Calculated properties

Within LAK ΔSCF on r2SCAN geometries, an O atom (neighbours Ga at 1.84 Å (which has 4 O), Ga at 2.06 Å (5 O), In at 2.38 Å (6 O), In at 2.45 Å (6 O); 2.3 Å from the defect) at an O vacancy with one H 5.5 Å away (charge +1; as H on metal; the missing O was bonded to 1 In and 2 Ga; the metals nearest to the vacant site are Ga at 1.8 Å, Ga at 2.1 Å, In at 2.3 Å, Ga at 2.8 Å and Ga at 3.3 Å) in amorphous In-Ga-Zn-O (In:Ga:Zn = 2:3:1) (remark: not checked against measurements; a learned potential made the glass; without the cell's charged background, about 0.2 eV higher per unit of positive charge) is found to have a core-electron binding energy shift ΔCEBE of O 1s from the O mean in the defect-free film of -0.01 eV.